Au1 Hf4 N2 Sn1 (#187), V_Sn^{×} defect, 32-atom supercell, referenced to the pure elements; HSE06 (remark: doubtful: it includes the strain energy of another functional's geometry); formation energy 1.75 eV
Ag4 Zn3 (#139), V_Ag^{×} defect (site 1 of 2), 35-atom supercell, Zn-rich conditions; optB88-vdW (remark: doubtful: it includes the strain energy of another functional's geometry); formation energy 0.60 eV
Cu1 In1 Pd2 (#123), V_Cu^{×} defect, 32-atom supercell, referenced to the pure elements; HSE06 (remark: doubtful: it includes the strain energy of another functional's geometry); formation energy 0.98 eV
Mo3 S5 Se5 W2 (#8), Se_Mo^{×} defect (next to 1 S and 5 Se), 30-atom supercell, referenced to the pure elements; PET-OMat-S+D3(BJ) (machine-learned potential); formation energy 4.83 eV